DFT results

According to PBEsol (partly with r2SCAN force constants) + T-matrix and Boltzmann transport, Ag on Zn's site in wurtzite ZnO (space group P63mc) (charge -1, no free-carrier scattering, 1e20 defects/cm³, 300 K, relaxation-time approximation) (remark: the same calculation in r2SCAN missed its lab check on dopants that give free carriers; the defect's scattering is probably a little low; rough, as an atom is too loosely held to be harmonic) has a 50% accumulation frequency of the lattice thermal conductivity of 2.5 THz and a mean free path below which phonons carry 50% of the heat of 46 nm. According to HSE06 (partly with r2SCAN force constants) + T-matrix and Boltzmann transport, a Co-for-C substitution in β-silicon carbide (charge +2, 1 unpaired electron, Co relaxed off the site, like an interstitial beside a vacancy, no free-carrier scattering, 1e20 defects/cm³, 300 K, relaxation-time approximation) (remark: the same calculation in r2SCAN missed its lab check on dopants that give free carriers; the defect's scattering is probably a little low; leaves out scattering by the defect's spin or reorientation; may not be converged in the phonon mesh; from a small supercell, whose images affect the defect strongly; rough, as a distortion around the defect is nearly unstable) has a 50% accumulation frequency of the lattice thermal conductivity of 1.9 THz and a mean free path below which phonons carry 50% of the heat of 1900 nm.